1. gaseous Os(C7H10)(C6H6) (C7H10 has SMILES CC1=CCCC=C1), from the crystal with space group P212121, 4 formula units per primitive cell, hypothetical packing copied from the Ru analogue: rev-vdW-DF2 dipole moment 1.42 D, mean Os-C bond length 2.207 Å
2. gaseous In(CH3): ωB97X-D3(BJ) dipole moment 0.13 D
3. gaseous SiMe(NH2)2, name: diamido(methyl)silicon: ωB97M-V without VV10//ωB97X-D3(BJ) dipole moment 0.90 D
4. gaseous HiPr-fmd, name: N,N'-diisopropylformamidine: ωB97M-V without VV10//ωB97X-D3(BJ) dipole moment 2.10 D, mean static electronic polarizability 16.4 Å³
5. arsenic–tantalum neutral-atom pair in isolation, lowest electronic state found, positive if the Ta end is positive: scalar-relativistic r²SCAN dipole moment (1.4 Å apart) 0.09 D, dipole moment (1.5 Å apart) 0.78 D, dipole moment (1.6 Å apart) 1.55 D, dipole moment (1.8 Å apart) 2.76 D, dipole moment (2 Å apart) 3.53 D, dipole moment (2.2 Å apart) 4.22 D
6. gaseous SiH3I: PBE0-D3(BJ) dipole moment 1.17 D, HOMO energy -7.75 eV, theoretical HOMO-LUMO gap 6.81 eV, zero-point energy 66.1 kJ/mol, standard entropy at 298 K 271 J/(mol K)
7. gaseous Si(SiH3)F2, name: difluoro(silyl)silicon: ωB97M-V without VV10//ωB97X-D3(BJ) dipole moment 1.80 D
8. rubidium–thallium neutral-atom pair in isolation, lowest electronic state found, positive if the Tl end is positive: scalar-relativistic r²SCAN dipole moment (2.4 Å apart) -7.67 D, dipole moment (2.6 Å apart) -8.01 D, dipole moment (2.8 Å apart) -8.47 D, dipole moment (3 Å apart) -4.93 D
9. gaseous Al(CH3CH(CH2)CH3)2Cl: PBE0-D3(BJ) dipole moment 1.91 D, HOMO energy -7.25 eV, theoretical HOMO-LUMO gap 6.62 eV, zero-point energy 640.1 kJ/mol, standard entropy at 298 K 501 J/(mol K)
10. gaseous CuC9H19N2O, the monomer of Cu2(C9H19N2O)2 (C9H19N2O has SMILES CCOC(=NC(C)C)[N-]C(C)C), from the crystal with space group P21/c, 2 formula units per primitive cell: rev-vdW-DF2 dipole moment 1.17 D, lowest harmonic wavenumber 26 cm-1
11. gaseous SbOBr3, name: tribromooxoantimony: ωB97M-V without VV10//ωB97X-D3(BJ) dipole moment 3.12 D
12. gaseous [WMe5]2: PBE0-D3(BJ) dipole moment 2.43 D, HOMO energy -5.84 eV, theoretical HOMO-LUMO gap 3.62 eV, zero-point energy 959.5 kJ/mol, standard entropy at 298 K 621 J/(mol K), harmonic wavenumber of the strongest infrared band 497 cm-1
13. potassium–tantalum neutral-atom pair in isolation, lowest electronic state found, positive if the Ta end is positive: scalar-relativistic r²SCAN dipole moment (2.2 Å apart) -6.22 D, dipole moment (2.4 Å apart) -6.33 D, dipole moment (2.6 Å apart) -6.59 D, dipole moment (2.8 Å apart) -6.96 D
14. sodium–platinum neutral-atom pair in isolation, lowest electronic state found, positive if the Pt end is positive: scalar-relativistic r²SCAN dipole moment (2 Å apart) -5.44 D, dipole moment (2.2 Å apart) -5.92 D
15. hydrogen–zinc neutral-atom pair in isolation, lowest electronic state found, positive if the Zn end is positive: scalar-relativistic r²SCAN dipole moment (0.25 Å apart) -0.41 D, dipole moment (0.3 Å apart) -0.43 D, dipole moment (0.35 Å apart) -0.46 D, dipole moment (0.4 Å apart) -0.49 D, dipole moment (0.45 Å apart) -0.53 D, dipole moment (0.5 Å apart) -0.58 D
16. antimony–gold neutral-atom pair in isolation, lowest electronic state found, positive if the Au end is positive: scalar-relativistic r²SCAN dipole moment (0.9 Å apart) -2.36 D, dipole moment (1 Å apart) -1.22 D, dipole moment (1.1 Å apart) -0.05 D, dipole moment (1.2 Å apart) -1.03 D, dipole moment (1.3 Å apart) -0.87 D, dipole moment (1.4 Å apart) -0.27 D
17. gaseous ReF6, name: rhenium hexafluoride: ωB97M-V without VV10//ωB97X-D3(BJ) dipole moment 0.00 D
18. nitrogen–lutetium neutral-atom pair in isolation, lowest electronic state found, positive if the Lu end is positive: scalar-relativistic r²SCAN dipole moment (1.1 Å apart) 1.36 D, dipole moment (1.2 Å apart) 1.91 D, dipole moment (1.3 Å apart) 0.97 D, dipole moment (1.4 Å apart) 1.92 D, dipole moment (1.5 Å apart) 3.76 D, dipole moment (1.6 Å apart) 3.88 D
19. krypton–strontium neutral-atom pair in isolation, lowest electronic state found, positive if the Sr end is positive: scalar-relativistic r²SCAN dipole moment (1.3 Å apart) -0.51 D, dipole moment (1.4 Å apart) -0.19 D, dipole moment (1.5 Å apart) 0.18 D, dipole moment (1.6 Å apart) 0.28 D, dipole moment (1.8 Å apart) -0.17 D, dipole moment (2 Å apart) -1.08 D
20. gaseous Mo(OSiF(OSiH3)2)Cl4: ωB97X-D3(BJ) dipole moment 2.45 D
21. an isolated pair of neutral Al and Tc atoms, lowest electronic state found, positive if the Tc end is positive: scalar-relativistic r²SCAN dipole moment (0.2 Å apart) -0.71 D, dipole moment (0.25 Å apart) -1.36 D, dipole moment (0.3 Å apart) -1.79 D, dipole moment (0.35 Å apart) -2.03 D, dipole moment (0.4 Å apart) -5.30 D, dipole moment (0.45 Å apart) 2.64 D
22. gaseous Ru(CH3O)(OH)F4: ωB97X-D3(BJ) (remark: spin-contaminated) dipole moment 3.45 D
23. gaseous SiHI2, name: diiodosilyl radical: ωB97M-V without VV10//ωB97X-D3(BJ) dipole moment 0.66 D
24. carbon–calcium neutral-atom pair in isolation, lowest electronic state found, positive if the Ca end is positive: scalar-relativistic r²SCAN dipole moment (1.4 Å apart) 6.68 D, dipole moment (1.5 Å apart) 7.10 D, dipole moment (1.6 Å apart) 7.57 D, dipole moment (1.8 Å apart) 7.07 D, dipole moment (2 Å apart) 2.22 D
25. gaseous GaHF2: ωB97X-D3(BJ) dipole moment 2.55 D
26. gaseous AsI2, name: arsenic diiodide: ωB97M-V without VV10//ωB97X-D3(BJ) dipole moment 0.88 D
27. gaseous AlBr3(AsH3): PBE0-D3(BJ) dipole moment 5.03 D, HOMO energy -8.03 eV, theoretical HOMO-LUMO gap 6.83 eV, zero-point energy 74.0 kJ/mol, standard entropy at 298 K 426 J/(mol K), harmonic wavenumber of the strongest infrared band 471 cm-1
28. gaseous Cl2, name: chlorine: ωB97M-V without VV10//ωB97X-D3(BJ) dipole moment 0.00 D, mean static electronic polarizability 4.62 Å³
29. gaseous InBr3(AsH3): PBE0-D3(BJ) dipole moment 5.06 D, HOMO energy -8.18 eV, theoretical HOMO-LUMO gap 5.89 eV, zero-point energy 69.0 kJ/mol, standard entropy at 298 K 453 J/(mol K), harmonic wavenumber of the strongest infrared band 881 cm-1
30. zinc–palladium neutral-atom pair in isolation, lowest electronic state found, positive if the Pd end is positive: scalar-relativistic r²SCAN dipole moment (1.3 Å apart) 0.87 D, dipole moment (1.4 Å apart) 0.99 D, dipole moment (1.5 Å apart) 0.91 D, dipole moment (1.6 Å apart) 0.80 D, dipole moment (1.8 Å apart) 0.59 D, dipole moment (2 Å apart) 0.44 D
31. molybdenum–osmium neutral-atom pair in isolation, lowest electronic state found, positive if the Os end is positive: scalar-relativistic r²SCAN dipole moment (0.35 Å apart) -0.53 D, dipole moment (0.4 Å apart) -1.41 D, dipole moment (0.45 Å apart) -2.98 D, dipole moment (0.5 Å apart) -0.96 D, dipole moment (0.6 Å apart) -3.60 D, dipole moment (0.7 Å apart) 0.72 D
32. gaseous Ti(MeCp)(OiPr)3: PBE0-D3(BJ) dipole moment 0.94 D, HOMO energy -6.68 eV, theoretical HOMO-LUMO gap 6.08 eV, zero-point energy 1068.1 kJ/mol, standard entropy at 298 K 693 J/(mol K), harmonic wavenumber of the strongest infrared band 1193 cm-1